r²SCAN predicts that ZnAgPdSr (space group No. 160) has a visible light transmittance of a 10 nm film of 51 %.